Within r²SCAN-D4//ωB97X-D3(BJ), the reaction TiCl3(O2CH)(g) → TiCl2(O2CH)(g) + Cl(g) (remark: not checked against measurements) is found to have a BDE(0 K) of 3.63 eV.
Within CCSD(T)//ωB97X-D3(BJ), the gas-phase dissociation SiF(OEt) → Si(OEt) + F (remark: not checked against measurements) is found to have a BDE(0 K) of 6.51 eV.
Within PBE0-D3(BJ)//ωB97X-D3(BJ), the unimolecular gas-phase decomposition of Si(SiCl3)Cl2 to SiCl2 + SiCl3 (remark: not checked against measurements) is found to have a BDE(0 K) of 1.69 eV.
the gas-phase dissociation WCl2(OH) → WCl(OH) + Cl was studied in r²SCAN-D4//ωB97X-D3(BJ) (remark: not checked against measurements; a ground state's spin is unsure), where its BDE(0 K) equals 4.75 eV.
Within PBE0-D3(BJ)//ωB97X-D3(BJ), the gas-phase dissociation TeCl(NHMe) → TeCl + NHMe (remark: not checked against measurements) is found to have a BDE(0 K) of 2.13 eV.
the gas-phase dissociation Ni(CO)2(PMe3) → Ni(CO)(PMe3) + CO was studied in B2GP-PLYP-D3(BJ)//ωB97X-D3(BJ) (remark: not checked against measurements), where its BDE(0 K) equals 1.81 eV.
Within ωB97M-V//ωB97X-D3(BJ), the gas-phase dissociation MoO2EtCl → MoO2Cl + C2H5 (remark: not checked against measurements) is found to have a BDE(0 K) of 2.79 eV.
the reaction CoF(OH)(g) → Co(OH)(g) + F(g) was studied in r²SCAN-D4//ωB97X-D3(BJ) (remark: not checked against measurements), where its BDE(0 K) equals 5.41 eV.
Within B2GP-PLYP-D3(BJ)//ωB97X-D3(BJ), the gas-phase dissociation EtCOMe → CH3CH2CO + CH3 (parent molecule: 2-butanone) (remark: not checked against measurements) is found to have a BDE(0 K) of 3.46 eV.
Within r²SCAN-D4//ωB97X-D3(BJ), the gas-phase dissociation GeHEt → GeEt + H (remark: not checked against measurements) is found to have a BDE(0 K) of 2.83 eV.
the unimolecular gas-phase decomposition of SnCl4(PH3) to SnCl4 + PH3 was studied in B2GP-PLYP-D3(BJ)//ωB97X-D3(BJ) (remark: not checked against measurements), where its BDE(0 K) equals 0.16 eV.
Within CCSD(T)//ωB97X-D3(BJ), the reaction InFBr2(g) → InFBr(g) + Br(g) (remark: not checked against measurements) is found to have a BDE(0 K) of 3.15 eV.
Within PBE0-D3(BJ)//ωB97X-D3(BJ), the gas-phase dissociation SeO2(OH) → SeO2 + OH (remark: not checked against measurements) is found to have a BDE(0 K) of 1.18 eV.
the gas-phase dissociation SnMe3I → SnMe3 + I was studied in r²SCAN-D4//ωB97X-D3(BJ) (remark: not checked against measurements), where its BDE(0 K) equals 3.01 eV.
the reaction CFClBr2(g) → CFBr2(g) + Cl(g) was studied in ωB97M-V//ωB97X-D3(BJ) (remark: not checked against measurements), where its BDE(0 K) equals 3.23 eV.
Within CCSD(T)//ωB97X-D3(BJ), the reaction C3H6(g) → CH3CCH2(g) + H(g) (parent molecule: propene) (remark: not checked against measurements) is found to have a BDE(0 K) of 4.57 eV.
Within B2GP-PLYP-D3(BJ)//ωB97X-D3(BJ), the reaction AlH2(NiPr2)(g) → AlH(NiPr2)(g) + H(g) (remark: not checked against measurements) is found to have a BDE(0 K) of 3.55 eV.
the gas-phase dissociation AsH2(NMe2) → AsH(NMe2) + H was studied in CCSD(T)//ωB97X-D3(BJ) (remark: not checked against measurements), where its BDE(0 K) equals 2.87 eV.
Within B2GP-PLYP-D3(BJ)//ωB97X-D3(BJ), the reaction ReO2F2(g) → ReO2F(g) + F(g) (remark: not checked against measurements) is found to have a BDE(0 K) of 4.16 eV.
the gas-phase dissociation SnPhCl3 → SnPhCl2 + Cl was studied in PBE0-D3(BJ)//ωB97X-D3(BJ) (remark: not checked against measurements), where its BDE(0 K) equals 3.69 eV.
Within r²SCAN-D4//ωB97X-D3(BJ), the gas-phase dissociation Ru(MeCp)H → Ru(MeCp) + H (remark: not checked against measurements) is found to have a BDE(0 K) of 3.28 eV.
the gas-phase dissociation Mo(CNMe) → Mo + CNMe (CNMe: methyl isocyanide) was studied in ωB97M-V//ωB97X-D3(BJ) (remark: not checked against measurements; a ground state's spin is unsure), where its BDE(0 K) equals 0.48 eV.
the gas-phase dissociation MgBr(OH) → Mg(OH) + Br was studied in B2GP-PLYP-D3(BJ)//ωB97X-D3(BJ) (remark: not checked against measurements), where its BDE(0 K) equals 4.13 eV.
Within ωB97M-V//ωB97X-D3(BJ), the reaction FeS(g) → Fe(g) + S(g) (remark: not checked against measurements) is found to have a BDE(0 K) of 3.02 eV.